## gaseous SiF2(NHMe), name: difluoro(methylamido)silicon
binary-encounter-Bethe (BEB) theory on G0W0 levels//ωB97X-D3(BJ) results
remark: not checked against measurements
total electron impact ionisation cross-section at 70 eV: 10.0 Å²
total electron impact ionisation cross-section at 100 eV: 10.1 Å²
total electron impact ionisation cross-section at 200 eV: 8.54 Å²
total electron impact ionisation cross-section at 500 eV: 5.28 Å²
total electron impact ionisation cross-section at 1000 eV: 3.27 Å²

## gaseous SiCl2(OiPr), name: dichloro(isopropoxo)silicon
binary-encounter-Bethe (BEB) theory on G0W0 levels//ωB97X-D3(BJ) results
remark: not checked against measurements
total electron impact ionisation cross-section at 70 eV: 19.7 Å²
total electron impact ionisation cross-section at 100 eV: 19.1 Å²
total electron impact ionisation cross-section at 200 eV: 15.0 Å²
total electron impact ionisation cross-section at 500 eV: 8.74 Å²
total electron impact ionisation cross-section at 1000 eV: 5.27 Å²

## gaseous Ti(O)H, name: hydridooxotitanium
binary-encounter-Bethe (BEB) theory on G0W0 levels//ωB97X-D3(BJ) results
remark: not checked against measurements
total electron impact ionisation cross-section at 70 eV: 6.68 Å²
total electron impact ionisation cross-section at 100 eV: 6.57 Å²
total electron impact ionisation cross-section at 200 eV: 5.39 Å²
total electron impact ionisation cross-section at 500 eV: 3.29 Å²
total electron impact ionisation cross-section at 1000 eV: 2.03 Å²

## gaseous Si(OMe)3(Me-amd), name: (N,N'-dimethylacetamidinato)trimethoxysilane
binary-encounter-Bethe (BEB) theory on Hartree-Fock orbitals with an ωB97M-V threshold results
remark: not checked against measurements
total electron impact ionisation cross-section at 70 eV: 28.5 Å²
total electron impact ionisation cross-section at 100 eV: 28.4 Å²
total electron impact ionisation cross-section at 200 eV: 23.3 Å²
total electron impact ionisation cross-section at 500 eV: 14.0 Å²
total electron impact ionisation cross-section at 1000 eV: 8.54 Å²

## gaseous Rh(PF3)3, name: tris(trifluorophosphine)rhodium
binary-encounter-Bethe (BEB) theory on G0W0 levels//ωB97X-D3(BJ) results
remark: not checked against measurements
total electron impact ionisation cross-section at 70 eV: 22.9 Å²
total electron impact ionisation cross-section at 100 eV: 23.9 Å²
total electron impact ionisation cross-section at 200 eV: 21.3 Å²
total electron impact ionisation cross-section at 500 eV: 13.7 Å²
total electron impact ionisation cross-section at 1000 eV: 8.67 Å²

## gaseous SiHClBr, name: bromochlorosilyl radical
binary-encounter-Bethe (BEB) theory on G0W0 levels//ωB97X-D3(BJ) results
remark: not checked against measurements
total electron impact ionisation cross-section at 70 eV: 11.3 Å²
total electron impact ionisation cross-section at 100 eV: 10.5 Å²
total electron impact ionisation cross-section at 200 eV: 7.85 Å²
total electron impact ionisation cross-section at 500 eV: 4.37 Å²
total electron impact ionisation cross-section at 1000 eV: 2.59 Å²

## gaseous Si(SiMe3)Cl2, name: dichloro(trimethylsilyl)silicon
binary-encounter-Bethe (BEB) theory on G0W0 levels//ωB97X-D3(BJ) results
remark: not checked against measurements
total electron impact ionisation cross-section at 70 eV: 23.5 Å²
total electron impact ionisation cross-section at 100 eV: 22.2 Å²
total electron impact ionisation cross-section at 200 eV: 16.9 Å²
total electron impact ionisation cross-section at 500 eV: 9.57 Å²
total electron impact ionisation cross-section at 1000 eV: 5.71 Å²

## gaseous SnMe(vinyl), name: methyl(vinyl)tin
binary-encounter-Bethe (BEB) theory on G0W0 levels//ωB97X-D3(BJ) results
remark: not checked against measurements
total electron impact ionisation cross-section at 70 eV: 13.4 Å²
total electron impact ionisation cross-section at 100 eV: 12.6 Å²
total electron impact ionisation cross-section at 200 eV: 9.47 Å²
total electron impact ionisation cross-section at 500 eV: 5.33 Å²
total electron impact ionisation cross-section at 1000 eV: 3.18 Å²

## gaseous SeCl(OiPr), name: chloro(isopropoxo)selenium
binary-encounter-Bethe (BEB) theory on G0W0 levels//ωB97X-D3(BJ) results
remark: not checked against measurements
total electron impact ionisation cross-section at 70 eV: 17.9 Å²
total electron impact ionisation cross-section at 100 eV: 17.3 Å²
total electron impact ionisation cross-section at 200 eV: 13.5 Å²
total electron impact ionisation cross-section at 500 eV: 7.87 Å²
total electron impact ionisation cross-section at 1000 eV: 4.75 Å²

## gaseous TiCpCl2, name: dichloro(cyclopentadienyl)titanium
binary-encounter-Bethe (BEB) theory on G0W0 levels//ωB97X-D3(BJ) results
remark: not checked against measurements
total electron impact ionisation cross-section at 70 eV: 22.1 Å²
total electron impact ionisation cross-section at 100 eV: 21.3 Å²
total electron impact ionisation cross-section at 200 eV: 16.8 Å²
total electron impact ionisation cross-section at 500 eV: 9.78 Å²
total electron impact ionisation cross-section at 1000 eV: 5.92 Å²

## gaseous PMe2(NEtMe), name: (ethylmethylamino)dimethylphosphine
binary-encounter-Bethe (BEB) theory on Hartree-Fock orbitals with an ωB97M-V threshold results
remark: not checked against measurements
total electron impact ionisation cross-section at 70 eV: 19.8 Å²
total electron impact ionisation cross-section at 100 eV: 19.2 Å²
total electron impact ionisation cross-section at 200 eV: 15.0 Å²
total electron impact ionisation cross-section at 500 eV: 8.73 Å²
total electron impact ionisation cross-section at 1000 eV: 5.27 Å²

## gaseous PtS, name: platinum monosulfide
binary-encounter-Bethe (BEB) theory on G0W0 levels//ωB97X-D3(BJ) results
remark: not checked against measurements
total electron impact ionisation cross-section at 70 eV: 11.3 Å²
total electron impact ionisation cross-section at 100 eV: 10.8 Å²
total electron impact ionisation cross-section at 200 eV: 8.45 Å²
total electron impact ionisation cross-section at 500 eV: 4.93 Å²
total electron impact ionisation cross-section at 1000 eV: 2.98 Å²